First-principles data

Crystal	Space group	System	Method	Remark	Isotropic ³³S hyperfine coupling a [MHz]	Axial ³³S hyperfine coupling b (A∥ = a + 2b) [MHz]
4H-silicon carbide	P6_3mc	Ti_{Si}–S_{C}, 4H polytype, charge +1, spin 1/2, on the quasi-cubic site of C and the quasi-cubic site of Si, about Cs symmetry, nucleus: S with 3 Si at 2.17 to 2.19 Å and 1 Ti at 2.39 Å, part of the defect, 2.39 Å from the atom with the most spin	PBEsol on HSE06 geometries	not fully relaxed; the isotropic part lacks core polarization	-7.85	0.14
monoclinic zirconia	P2_1/c	point defect S_{O}, charge +1, spin 1/2, on the O site with 3 Zr at a mean 2.09 Å, about C1 symmetry, nucleus: S with 2 O at 2.34 to 2.60 Å and 4 Zr at 2.45 to 2.94 Å, part of the defect and with the most spin	r2SCAN on HSE06 geometries	this charge is never the stable one; the isotropic part lacks core polarization	50.1	56.2